First-principles data

Q: What does r²SCAN give for La8Rh3Ir2 (C2/m)?
A: The states at Fermi level with spin-orbit coupling is 0.70 per eV per atom and the cohesive energy with spin-orbit coupling is 5.24 eV/atom.

Task: estimate the r²SCAN shifted to the HSE06 gap result for zirconium tetrafluoride (I41/amd, tetragonal).
Answer: refractive index at long wavelengths 1.61, electronic permittivity 2.58, refractive index at 589 nm 1.62, birefringence at long wavelengths 0.042, birefringence at 589 nm 0.043 and Abbe number 74
Experiment gives ZrF4 (monoclinic, C2/c) a refractive index of 1.59 (at 589 nm).